DFT results

optB88-vdW on rev-vdW-DF2 geometries predicts that an ordered monolayer of the thiol C12H23F3S (R-SH → RS* + ½ H2, R = 12,12,12-trifluorododecyl) on unmodified cobalt (0001) (Γ = 3.17 molecules nm⁻², 1/cell) (remark: not checked against measurements; uncertain by about 0.2 μB) has a m_spin(coated FM slab) − m_spin(uncoated FM slab) of -0.8 μB per molecule.